First-principles data

ωB97M-V//ωB97X-D3(BJ) gives the gas-phase dissociation Mg(NHMe)2⁻ → Mg(NHMe) + NHMe⁻ (remark: not checked against measurements) a dissociation energy at 0 K of 3.00 eV. ωB97M-V//ωB97X-D3(BJ) predicts that the gas-phase dissociation CoOBr2⁺ (rearranged) → CoOBr + Br⁺ (remark: not checked against measurements; the double hybrid and the other functionals disagree; unsure, as CCSD(T) disagrees) has a dissociation energy at 0 K of 3.68 eV. ωB97M-V//ωB97X-D3(BJ) predicts that gas-phase elimination of atomic hydrogen from CH₂Cl⁺ yielding CHCl⁺ (remark: not checked against measurements) has a dissociation energy at 0 K of 4.77 eV. ωB97M-V//ωB97X-D3(BJ) predicts that Fe(CO)₅⁻(g) → Fe(CO)₄⁻(g) + CO(g) (remark: not checked against measurements; the double hybrid and the other functionals disagree) has a dissociation energy at 0 K of -0.01 eV.